Calculated properties

crystal & symmetry & system & functional & remark & result \\
\hline
Au3F12La & R-3c, No. 167 & - & r2SCAN & - & Au quadrupolar coupling constant CQ (absolute value) 256 MHz; highest zero-field quadrupole resonance frequency of the Au nuclei 128 MHz \\
rhodium(III) sulfide & Pbcn, No. 60 & - & r²SCAN + spin-orbit coupling & The undoped crystal's own electrons and holes change the coefficient by 10 μV/K or more up to 10¹⁹ per cm³ at 600 K and up to 10²⁰ at 900 K, and the second set's often at heavier doping and lower temperature too. Those values hang on the gap, and on giving electrons and holes the same relaxation time. r2SCAN usually makes a gap too narrow & 900 K thermoelectric power (TEP) without doping 22 μV K⁻¹ \\
ferroelectric orthorhombic hafnium oxide & - & ruthenium at an interstitial site (Ru_i) & r²SCAN with HSE06 band edges & further charges may be stable & donor level (+/0) above Ev 3.51 eV; donor ionization energy (+/0) 2.57 eV \\
Ti3NiIr2ZnAl2 & Amm2 & - & r2SCAN & - & principal component of the electric field gradient at the iridium site 17.8 ×10²¹ V/m²; η of the EFG at Ir 0.17 \\
CoFeIrRh & Pmmm, No. 47 & - & r²SCAN + spin-orbit coupling & - & orbital magnetic moment of iron with spins along [0 3 −2] 0.074 μB; orbital magnetic moment of cobalt with spins along [0 3 −2] 0.080 μB \\
BiO6Ru2 & P-31m, No. 162 & - & r²SCAN + spin-orbit coupling & - & orbital magnetic moment of ruthenium with spins along c -0.009 μB; orbital magnetic moment of oxygen with spins along c 0.008 μB; orbital magnetic moment of ruthenium with spins along [1 −1 0] 0.003 μB \\
CuHg2InS4 & Pmn2_1, No. 31 & copper-on-indium antisite defect (Cu_In) & HSE06 & further charges may be stable & double acceptor level (−/2−) above Ev 0.67 eV; double acceptor level (−/2−) below Ec 0.05 eV \\
I41md NbP(001) on Fd-3m ZrMo2(100) & - & - & r²SCAN+rVV10 & the work of separation and contact potential missed their lab checks & W_sep 3.80 J m-2; work function of NbP minus that of ZrMo2 0.66 eV \\